r2SCAN run on tetragonal O3SrTi, interstitial H, charge +1, C1 but nearly C2v symmetry, local vibrational mode: the highest of 2, mainly a stretch of O-H (remark: the perfect host has unstable modes in r2SCAN) finished: fraction of the mode's kinetic energy localized on the defect's H atom = 0.94, fraction of the mode's kinetic energy on one O atom 0.97 Å from the defect H atom = 0.06, angle between the c axis and the displacement of the defect H atom = 88 °
HSE06 on r2SCAN geometries run on Al-substituted GaN (P63mc, Ga-site dopant fraction 2.78%, dopant concentration 1.2×10²¹ cm⁻³), regularly spaced neutral dopants, constrained to the pristine r2SCAN cell, no SO coupling (remark: this method missed its lab check) finished: calculated doping-induced band gap change between the host-like band edges = 0.042 eV
HSE06 run on wurtzite AlN, Zr dopant on an Al site adjacent to an Al monovacancy, charge -1, spin 1/2, about C1 symmetry, nucleus: Al with 4 N at 1.88 to 1.90 Å, 4.6 Å from the atom with the most spin finished: ²⁷Al C_Q = 2.28 MHz, asymmetry parameter of the electric-field-gradient (EFG) tensor = 0.26, spin-up minus spin-down electron count in the atom's Voronoi cell = 0.004 electrons, spin-up minus spin-down s occupation in the atom's PAW sphere = 0.001 electrons, atomic p spin population ρ_p (PAW sphere) = 0.002 electrons, d-projected spin magnetization within the atom's PAW sphere = 0.001 electrons
HSE06 on r2SCAN geometries run on low-density amorphous structure of InGaZnO4 at 5.53 grams per cubic centimetre, H atom (neighbours Zn at 1.75 Å (which has 3 O), Zn at 1.77 Å (3 O); nearest O at 2.56 and 2.71 Å) at an O vacancy with one H 2.1 Å away (charge 0; as H on metal; the missing O was bonded to 2 In and 1 Zn; the metals nearest to the vacant site are In at 2.1 Å, In at 2.1 Å, Zn at 2.4 Å, Zn at 3.6 Å and Zn at 3.6 Å) (remark: not checked against measurements; a learned potential made the glass; the structure isn't a minimum in HSE06; it may ionize in a larger cell; this form is never the stable one in HSE06) finished: A_iso(¹H) = 57.7 MHz, smallest-magnitude eigenvalue of the ¹H hyperfine matrix = 55.0 MHz, middle eigenvalue of the ¹H hyperfine matrix (ordered by magnitude) = 55.7 MHz, largest-magnitude principal value of the ¹H hyperfine tensor = 62.4 MHz